Simulation summary

MoTaC2 (P6_3/mmc) was studied in DFT-r2SCAN, where its B0 equals 335 GPa.
cubic TiC was studied in DFT-r2SCAN, where its crystallographic density Dx equals 4.91 g/cm³, its energy above the convex hull of competing phases equals -48 meV atom⁻¹, its atomisation energy per atom equals 7.13 eV/atom and its DOS at the Fermi level equals 0.12 per eV per atom. As measured, it has a density of 4.99 g/cm³ and a cohesive energy of 7.1 eV per atom (cubic, atomization energy from thermochemical data at 298 K).
Within DFT-r2SCAN, AgTlF2 (Pnma) is found to have an average volume per atom of 17.0 Å^3/atom.
ReMgYN4 (P4_122) was studied in HSEsol, where its calculated bandgap energy equals 2.82 eV.